Crystal; Space group; System; Method; Remark; Result
trigonal InAl2P2Sb; #156; +3.6% (0001) biaxial strain; r2SCAN meta-GGA; doubtful: the gap is so narrow that the bands may be crossed or inverted; calculated energy gap 0.1 eV
rhombohedral ordered ZnAl0.5Ga1.5O4; #166; -; evGW0@r2SCAN; -; calculated minimum vertical band gap 5.589 eV
orthorhombic Sr2Au2AsPO8; #38; -; HSE06 hybrid DFT; -; calculated energy gap 2.8 eV
TlCdFBr2; P21/m; -1% biaxial strain in the (001) plane; r2SCAN+rVV10; -; "energy relative to the unstrained structure 0.758 meV per atom; mean in-plane stress σ_∥ (positive = tensile) -0.438 GPa"